Computed values

1. Tc3NiPd2 intermetallic (space group No. 11), neutral V_Ni center, Ni-rich regime: r2SCAN formation energy 2.08 eV
2. CoRuSi2 (space group P21), neutral Co vacancy, Co-rich: r2SCAN formation energy 1.23 eV
3. NaLiBe3O4 (sodium lithium beryllium oxide) (space group No. 87), neutral V_O center, O-rich regime: r2SCAN formation energy 7.37 eV
4. As2 Ga1 Na1 Sr4 Te3 (space group No. 14), neutral V_Te center, Te-rich regime: r2SCAN+rVV10 formation energy 4.51 eV
5. Be1 Cs1 H5 Si1 (space group No. 14), neutral V_Si center, Si-rich regime: r2SCAN formation energy 0.12 eV
6. Li16Zn8Al16Se39 (lithium zinc aluminum selenide) (space group No. 1), neutral V_Zn center, Zn-rich regime: r2SCAN+rVV10 formation energy 0.04 eV
7. Y3MnSi5 (yttrium manganese silicide) (space group No. 189), neutral V_Mn center, Mn-rich regime: r2SCAN formation energy 0.62 eV
8. As2 Fe1 Ga1 O8 (space group No. 82), neutral V_O center, O-rich regime: r2SCAN+U formation energy 2.73 eV
9. Ca3MgTe4O16 (space group P2), neutral O vacancy, O-rich: r2SCAN formation energy 1.94 eV
10. Hf2NbN3 (hafnium niobium nitride) (space group No. 63), neutral V_N center, N-rich regime: r2SCAN formation energy 2.07 eV
11. PtTi15O32 (platinum titanium oxide) (space group No. 5), neutral V_O center, O-rich regime: r2SCAN formation energy 2.79 eV
12. As1 O5 Tl1 Zn1 (space group No. 58), neutral V_Zn center, Zn-rich regime: r2SCAN formation energy 5.72 eV
13. Ta4PtZn2 intermetallic (space group No. 180), neutral V_Zn center, Zn-rich regime: r2SCAN formation energy 2.36 eV
14. Sc8Ag4Ga3Sn intermetallic (space group No. 123), neutral V_Ga center, Ga-rich regime: r2SCAN formation energy 2.03 eV
15. Ge1 Hf3 N2 (space group No. 194), neutral V_N center, N-rich regime: r2SCAN formation energy 3.57 eV
16. As2 Ca15 Mg6 S12 Sb4 (space group No. 143), neutral V_S center, S-rich regime: r2SCAN+rVV10 formation energy 4.41 eV
17. Ba1 Li1 O6 Os1 Sr1 (space group No. 216), neutral V_O center, O-rich regime: r2SCAN formation energy 1.99 eV
18. Ba3 Ge4 Se1 (space group No. 140), neutral V_Se center, Se-rich regime: r2SCAN+rVV10 formation energy 4.51 eV
19. Rb5AgP2 (rubidium silver phosphide) (space group No. 166), neutral V_Ag center, Ag-rich regime: r2SCAN formation energy 1.52 eV
20. TlGdW2O8 (thallium gadolinium tungsten oxide) (space group No. 82), neutral V_Tl center, Tl-rich regime: r2SCAN formation energy 1.67 eV
21. B6 N6 Zn1 (space group No. 2), neutral V_N center, N-rich regime: r2SCAN formation energy 7.05 eV
22. MgAl28O42 (magnesium aluminum oxide) (space group No. 146), neutral V_Al center, Al-rich regime: r2SCAN formation energy 0.09 eV
23. Ba1 Ge4 O9 (space group No. 150), neutral V_O center, O-rich regime: r2SCAN formation energy 3.58 eV
24. Li2SnV2O6 (lithium tin vanadium oxide) (space group No. 62), neutral Vac_V center, V-rich regime: r2SCAN+U formation energy 3.91 eV
25. Hg3W8Se16 (mercury tungsten selenide) (space group No. 164), neutral V_Se center, Se-rich regime: r2SCAN+rVV10 formation energy 3.03 eV
26. As5 Cu1 Mg1 Si1 Sn2 (space group No. 1), neutral V_Cu center, Cu-rich regime: r2SCAN formation energy 0.84 eV
27. Bi2NiO4 (bismuth nickel oxide) (space group No. 135), neutral V_Bi center, Bi-rich regime: r2SCAN formation energy 3.97 eV
28. CaSnS2 (space group P21/m), neutral S vacancy, S-rich: HSE06+D3 formation energy 2.72 eV
29. Sr3GaTe4 (strontium gallium telluride) (space group No. 166), neutral V_Te center, Te-rich regime: r2SCAN formation energy 2.82 eV
30. Be1 Cs2 Se2 Si1 Te2 (space group No. 5), neutral V_Si center, Si-rich regime: r2SCAN formation energy 1.93 eV
31. cubic Y2O3 (space group Ia-3), neutral O vacancy, O-rich: r2SCAN formation energy 7.02 eV
32. B1 Ba3 N3 (space group No. 123), neutral V_N center, N-rich regime: r2SCAN formation energy 1.67 eV